Computed values

an O vacancy with added H near the interface of amorphous HfO2 on amorphous SiO2 (model 2) (1.0 Å into the amorphous HfO2 from interface 1) was studied in r2SCAN meta-GGA (remark: one site in one model; a lower structure may be missing; not checked against measurements), where its E_b(H) referenced to H interstitial 5.0 Å inside a-HfO2, bound > 0, E_F = midgap of a-HfO2 equals 0.65 eV.